Within r2SCAN, solute Nb atoms in cubic rhodium aluminide (Pm$\bar{3}$m, cubic) (rich limits set by the pure elements or spontaneous vacancies, ignoring other compounds) (remark: this method missed its lab check; this route is in doubt) is found to have a Rh-rich equilibrium activation enthalpy of diffusion via V_Rh, with its most stable site as the zero of energy of 8.06 eV and an equilibrium activation energy Q for diffusion via Rh vacancies in the Al-rich limit, measured from its lowest-energy site of 3.54 eV.